Task: estimate the DFT-HSE06 result for the vacancy-Mg pair ($\mathrm{V_{N}}$–$\mathrm{Mg_{Al}}$) in AlN (charge -1, spin 1/2, about Cs symmetry, nucleus: N with 3 Al at 1.85 Å and 1 Mg at 2.07 Å, 4.87 Å from the atom with the most spin).
Answer: ¹⁴N principal hyperfine coupling constant (smallest in magnitude) 3.26 MHz, ¹⁴N principal hyperfine coupling constant (middle by magnitude) 3.31 MHz, largest-magnitude principal component of the nitrogen-14 hyperfine interaction 4.25 MHz and core contribution to A$_{iso}$(¹⁴N) -0.16 MHz

Task: estimate the DFT-HSE06 result for the Si-C pair ($\mathrm{Si_{B}}$–$\mathrm{C_{N}}$) in BN in F$\bar{4}$3m (charge +1, spin 1/2, about C3v symmetry, nucleus: N with 4 B at 1.56 Å, 4.95 Å from the atom with the most spin, mean of 3 alike) (remark: probably depends on the cell's size).
Answer: ¹⁴N principal hyperfine coupling constant (smallest in magnitude) 0.01 MHz, ¹⁴N principal hyperfine coupling constant (middle by magnitude) 0.02 MHz, largest-magnitude principal component of the nitrogen-14 hyperfine interaction 2.90 MHz and core contribution to A$_{iso}$(¹⁴N) -0.93 MHz